Simulation summary

compound & symmetry & case & theory & result \\
\hline
B$_{12}$Ru$_3$V$_5$ & P$\bar{6}$m2, No. 187 & - & r2SCAN & magnetization M 0.00 μ_B/atom \\
GeMgN$_5$Sc$_3$ & P2/m, No. 10 & - & r2SCAN & magnetization M 0.00 μ_B/atom \\
MoPtTe$_4$ & P2$_1$/m, No. 11 & - & r2SCAN+rVV10 & volume 25.9 Å³ per atom \\
full-Heusler NbNi$_2$Sn(331) surface & - & spin polarization neglected & r2SCAN & WF 4.60 eV \\
Fe$_5$Pd & Cmmm, No. 65 & - & r2SCAN & calculated band gap 0.00 eV \\
BeF$_6$Mn$_2$ & C2/c, No. 15 & - & r2SCAN+U & maximum local moment m$_{max}$ 4.23 μ_B; saturation magnetization 0.00 T; FM stabilisation energy against the most favourable competing order -10 meV per magnetic atom \\
MnNiO$_3$ & P$\bar{1}$, No. 2 & - & r2SCAN & shear elastic modulus 89 GPa; Young's modulus of elasticity 228 GPa \\
BeMn$_2$Si$_3$ & P4/mmm, No. 123 & - & r2SCAN & volume 10.6 Å³ per atom \\
H$_2$N$_2$O$_4$Si$_3$ & I$\bar{4}$2d, No. 122 & - & r2SCAN+rVV10 & volume 11.7 Å³ per atom \\
AgCuN$_2$Te$_2$Th$_2$ & P$\bar{4}$m2, No. 115 & - & r2SCAN & magnetization M 0.00 μ_B/atom \\
CuGaMoO$_5$ & P$\bar{1}$, No. 2 & - & r2SCAN+rVV10 & theoretical density 5.56 g/cm^3; energy above the lowest-energy combination of other phases 39 meV per atom; cohesive energy E$_c$ 5.23 eV per atom \\
Bi2B9S9 & P-1 & no spin & r2SCAN+rVV10 & shear elastic modulus 26.7 GPa; Young's modulus of elasticity 66.1 GPa \\
Ca2Mn2C3 & C2/m & - & r2SCAN & volume 13.6 Å³ per atom \\
Ag$_3$HO$_8$Se$_2$ & P$\bar{1}$, No. 2 & - & r2SCAN & volume 13.4 Å³ per atom \\
As$_{14}$CrCs$_{10}$I$_2$O$_4$(001) surface & P1, No. 1 & spin polarization neglected & r2SCAN+rVV10 & specific surface energy 0.16 J m-2 \\
Mg4HfN4 & Pbam & - & r2SCAN & formation energy from the elements -0.97 eV per atom \\